Within r2SCAN+SOC, LuHf3Pd4 (Cm) (remark: doubtful: it includes the strain energy of another functional's geometry) is found to have an energy of mixing from LuPd and HfPd in the Cmcm structure of 13.78 meV/atom.
CBiO3 (R-3m) was studied in DFT (LDA), where its energy of formation equals -1.52 eV per atom.
Within DFT (LDA), CsNaCdO2 (C2/m) is found to have a calculated smallest direct gap of 1.392 eV.
Within hybrid DFT (HSE06), Ba3FeBi2O9 (P-3m1) (remark: without LO-TO splitting) is found to have a top optical phonon of 638 cm⁻¹.